First-principles data

r2SCAN+D3(BJ)-ATM run on B3 aluminium phosphide, Pd on the Al site (Pd_Al), site fraction 1/27 (remark: doubtful: the moment doesn't fit the electron count, so bands are partly filled on this k-mesh) finished: calculated widest band gap in the vicinity of the Fermi level = 0.896 eV, calculated HOMO-LUMO gap = 0.000 eV [expt.: undoped AlP (F-43m): band gap = 2.5 eV (0 K)]